Computed values

VHTe₂ (R3m, rhombohedral) / r2SCAN+rVV10 / n(V 3d) per atom summed over filled states: 4.0 / occupied V 3d band center relative to the valence band maximum: -1.86 eV / n(H 1s) per atom summed over filled states: 1.1 / occupied H 1s band center relative to the valence band maximum: -5.38 eV / n(Te 5s) per atom summed over filled states: 1.9 / occupied Te 5s band center relative to the valence band maximum: -10.99 eV
TeCl (C2/m, monoclinic) / r2SCAN+rVV10 / Te–Cl nearest-neighbor distance: 2.42 Å